| Crystal | Case | Theory | Remark | net Bader charge of the niobium atom under attack [e] | Bader charge of the leaving oxygen [e] | net Bader charge on the reacting molecule's attacking H [e] | Bader charge of the transferred hydrogen [e] |
|---|---|---|---|---|---|---|---|
| Nb2O5 glass | reaction Nb-O + H2 → Nb-H + H-O of one molecule with one Nb-O bond, transition state for attack on a representative 1.89 Å Nb–O bond, attacked Nb coordinated by 7 O, leaving O by 2 Nb at 139° to that bond | r2SCAN+rVV10 | a learned potential made the glass; other bonds change too; reducing the cations instead may be far more favourable; the attacked bond doesn't fully break | 2.76 | -1.18 | -0.29 | 0.45 |